Computed values

| Formula | Space group | System | Method | Remark | Result | measured |
|---|---|---|---|---|---|---|
| Cr1 F24 V5 | P-1 | - | PBE0 | - | density 2.89 g/cm³; decomposition energy ΔEd (compound minus competing phases) 36 meV/atom | - |
| KNi4Sc16Ge4Te16 | P2/m | - | r2SCAN+rVV10 | - | volume per atom 25.4 Å^3/atom | - |
| Ag5 Ba1 | P6/mmm | - | r²SCAN | - | shear modulus G 16 GPa; tensile modulus 44 GPa | - |
| Al3 Nb1 Sc1 Zr1 | R3m | (11-20) surface | r²SCAN | - | vacuum work function 4.19 eV | - |
| Mg2 S4 Sn1 | Fd-3m | - | HSE | - | calculated band gap 1.52 eV | Mg2 S4 Sn1 (orthorhombic, Pnma): band gap 2.05 eV (approximate) |
| As2 Ir2 Sr1 | I4/mmm | - | r2SCAN+rVV10 | - | magnetic moment per atom 0.00 Bohr magnetons per atom | - |
| N4 W1 Y4 | P4/nmm | - | r²SCAN | - | volume per atom 14.8 Å^3/atom | - |
| Ca2 Se1 Te1 | P6_3/mmc | - | r2SCAN+rVV10 | - | shear modulus G 31 GPa; tensile modulus 77 GPa | - |
| Ga3 Mn1 Mo1 Nb11 O36 | P1 | - | r²SCAN | - | compression modulus 99 GPa | - |
| CaAg2O4 | C2/c | - | r²SCAN | - | E_f -0.98 eV per atom | - |
| Ge15 O32 Pd1 | C2 | - | r2SCANh | - | E_f -1.70 eV per atom | - |
| Al4 Mg1 O7 | C2/c | - | HSEsol | - | E_f -3.14 eV per atom | - |
| Cs1 K2 Sc9 Te12 | P-31m | - | r2SCAN+rVV10 | - | volume per atom 29.5 Å^3/atom | - |
| Ba5 Bi2 O2 | P4/mmm | (112) surface | r2SCAN+rVV10 | - | IP 3.06 eV | - |
| C1 Cs1 N1 O1 | Ima2 | - | r²SCAN | - | magnetic moment per atom 0.00 Bohr magnetons per atom | - |
| CrOF | P-3 | - | r2SCAN+U+rVV10 | - | density 4.50 g/cm³; decomposition energy ΔEd (compound minus competing phases) 65 meV/atom | - |
| Al2Si2O7 | Pnma | - | a fit to the RPA's screening (on r2SCAN's bands) | - | inverse range of the dielectric screening 1.32 Å⁻¹ | - |
| Pb4 Zr5 | P6_3/mcm | point defect O_i | r²SCAN | - | E_bind (single O interstitial) 3.25 eV; change in cell volume induced by one extra oxygen atom 14.0 Å^3; change in total magnetic moment of the cell on adding one O atom 0.46 μB | - |
| AuI | Cmcm | (310) surface | r2SCAN+rVV10 | perhaps lowered by a distortion | specific surface energy 0.17 J/m^2 | - |
| C1 Mn2 Zn1 | P6_3/mmc | (10-11) surface | r²SCAN | - | specific surface energy 1.66 J/m^2 | - |
| In1 N4 Nb1 Zn2 | Pm | - | HSE | - | calculated band gap 1.83 eV | - |
| Cd4 Co2 Ir9 Ta3 | Cmmm | - | r²SCAN | - | shear modulus G 78 GPa; tensile modulus 204 GPa | - |
| K1 N1 O2 Zr2 | P6_3/mmc | - | r²SCAN | - | volume per atom 13.8 Å^3/atom | - |
| Al1 O6 Ti3 | R-3 | - | r²SCAN | - | calculated band gap 0.22 eV | - |